Calculated properties

Calculations on the removal of one surface atom as InCl3(g) on Cl-covered InP(110) at a coverage of 16.3 Cl atoms/nm², starting from the clean surface (periodic surface cell, 1.47 nm² in area) with HSE06//r²SCAN+rVV10 (remark: not checked against measurements; a rebuilt layer, which a real surface needn't reach; an upper bound) yield a removal energy (at the easiest site found, with any ligands taken from the surface) of 0.75 eV.